Computed values

crystal & symmetry & case & theory & remark & defect formation enthalpy ΔH_f [eV] \\
\hline
InTi3N2 & No. 194 & V_Ti^0 (6-fold site), 48-atom cell, μ_i = μ_i(pure element) & r2SCAN meta-GGA & - & 3.20 \\
Ba5Ge2Bi & No. 140 & Ge_i^0, 32-atom cell, μ_i = μ_i(pure element) & r²SCAN+SOC & doubtful: it includes the strain energy of another functional's geometry & 0.07 \\
Hf5C4N & C2/m & neutral Hf vacancy (next to 4 C and 2 N), 30-atom cell, from the pure elements & DFT (PBEsol) & - & 7.77 \\
Al2Ga3InAs6 & No. 1 & V_Al^0, 36-atom cell, μ_i = μ_i(pure element) & SG4 & doubtful: it includes the strain energy of another functional's geometry & 3.61 \\